Simulation summary

1. Ga5N4Sb in R3m: HSE06 ΔHf -0.3 eV per atom
2. SrSb₂ in #11: PET-OMat-S (machine-learned potential) volume 33 A^3/atom